Computed values

DD-RSH-CAM run on ZnTe, Bi dopant on a Zn site finished: photoluminescence linewidth at room temperature for recombination of a valence-band hole with the defect in charge state 0 = 0.34 eV
DD-RSH-CAM run on YAl₃N₄ (Cm), Rh dopant on an Al site, ordered compound, not a random alloy, Wyckoff site 2a, 4 × N at d_avg = 1.95 Å finished: photoluminescence linewidth at room temperature for recombination of a valence-band hole with the defect in charge state -1 = 0.57 eV
DD-RSH-CAM run on InAl3As4 (P-43m), vanadium (V, which isn't a vacancy) on In's site, an ordered alloy (remark: this method missed its lab check on levels) finished: photoluminescence linewidth at room temperature for recombination of a valence-band hole with the defect in charge state -1 = 0.27 eV
HSE06 run on ordered Ga₀.₅Al₀.₅Sb (P4̄m2), Cr dopant on a Ga site, ordered alloy (remark: this method missed its lab check on levels) finished: emission linewidth at room temperature for electron capture by the 0 charge state = 0.21 eV
DD-RSH-CAM run on ordered Mg₀.₇₅Cd₀.₂₅Te (P4̄3m), Ge dopant on a Cd site, ordered alloy finished: emission linewidth at room temperature for electron capture by the +1 charge state = 0.35 eV
DD-RSH-CAM run on zircon (ZrSiO₄), Ru dopant on a Zr site finished: emission linewidth at room temperature for electron capture by the 0 charge state = 0.91 eV
HSE06 run on alpha-MoO₃ (Pnma), Au dopant on a Mo site finished: emission linewidth at room temperature for electron capture by the +1 charge state = 0.63 eV
DD-RSH-CAM run on ordered Ga₀.₂₅Al₀.₇₅P (P4̄3m), Zn dopant on an Al site, ordered alloy (remark: not converged with the cell's size; this method missed its lab check on levels) finished: emission linewidth at room temperature for electron capture by the 0 charge state = 0.30 eV
DD-RSH-CAM run on 3R-InSe, Fe interstitial (remark: a lower state may be missing; a charge may not be stable; this method missed its lab check on levels) finished: photoluminescence linewidth at room temperature for recombination of a valence-band hole with the defect in charge state +1 = 0.23 eV
DD-RSH-CAM run on ordered In₀.₁₂₅Al₀.₈₇₅N (Cm), vanadium dopant on an Al site, atomically ordered alloy, substitution at the 4b Wyckoff site, 4 neighbouring N atoms, average site–N distance 1.90 Å (remark: this method missed its lab check on levels) finished: emission linewidth at room temperature for electron capture by the +1 charge state = 0.69 eV
DD-RSH-CAM run on ordered Mg₀.₁₂₅Zn₀.₈₇₅Se (F4̄3m), Bi dopant on a Zn site, atomically ordered alloy, substitution at the 4b Wyckoff site, 4 neighbouring Se atoms, average site–Se distance 2.47 Å (remark: a lower state may be missing) finished: photoluminescence linewidth at room temperature for recombination of a valence-band hole with the defect in charge state 0 = 0.44 eV
DD-RSH-CAM run on luzonite-type Ga₀.₇₅Al₀.₂₅As, Ti dopant on an Al site, ordered alloy (remark: this method missed its lab check on levels) finished: photoluminescence linewidth at room temperature for recombination of a valence-band hole with the defect in charge state -1 = 0.19 eV
HSE06 run on Al₇BN₈ (Cm), Au dopant on a B site, ordered alloy finished: emission linewidth at room temperature for electron capture by the -1 charge state = 0.58 eV
HSE06 run on cubic SrTiO3 (Pm-3m), vanadium (V, which isn't a vacancy) on Ti's site (remark: this method missed its lab check on levels) finished: photoluminescence linewidth at room temperature for recombination of a valence-band hole with the defect in charge state 0 = 0.70 eV
DD-RSH-CAM run on ferroelectric LiTaO₃, Re dopant on a Ta site finished: photoluminescence linewidth at room temperature for recombination of a valence-band hole with the defect in charge state +1 = 0.77 eV
HSE06 run on orthorhombic Sb2Se3 (Pnma), interstitial Cr (remark: a lower state may be missing; this method missed its lab check on levels) finished: emission linewidth at room temperature for electron capture by the +3 charge state = 0.34 eV
DD-RSH-CAM run on fluorite CaF₂, Re dopant on a Ca site finished: photoluminescence linewidth at room temperature for recombination of a valence-band hole with the defect in charge state +1 = 0.85 eV
HSE06 run on 3R-MoS₂ (R3m), Br dopant on a S site, 3a site, CN = 3 (Mo), d_avg = 2.40 Å (remark: this method missed its lab check on levels) finished: photoluminescence linewidth at room temperature for recombination of a valence-band hole with the defect in charge state 0 = 0.21 eV
HSE06 run on zinc-blende CdS, Re dopant on a Cd site finished: emission linewidth at room temperature for electron capture by the +2 charge state = 0.32 eV
DD-RSH-CAM run on ordered PbZr₀.₅Ti₀.₅O₃ (R3m), Fe dopant on a Pb site, 3a site, CN = 9 (O), d_avg = 2.77 Å (remark: a lower state may be missing; this method missed its lab check on levels) finished: emission linewidth at room temperature for electron capture by the +1 charge state = 0.62 eV
DD-RSH-CAM run on normal spinel MgAl₂O₄, Nb dopant on a Mg site finished: photoluminescence linewidth at room temperature for recombination of a valence-band hole with the defect in charge state +1 = 0.87 eV
HSE06 run on Si₂CN₄ (Aea2), Ta interstitial (remark: a lower state may be missing; a charge may not be stable; this method missed its lab check on levels) finished: emission linewidth at room temperature for electron capture by the 0 charge state = 0.77 eV
DD-RSH-CAM run on cubic Dy₂O₃, Fe dopant on a Dy site, 8a site, CN = 6 (O), d_avg = 2.28 Å (remark: this method missed its lab check on levels) finished: photoluminescence linewidth at room temperature for recombination of a valence-band hole with the defect in charge state -1 = 0.73 eV
HSE06 run on rhombohedral BaTiO₃, Ag interstitial (remark: a lower state may be missing; this method missed its lab check on levels) finished: emission linewidth at room temperature for electron capture by the +2 charge state = 0.72 eV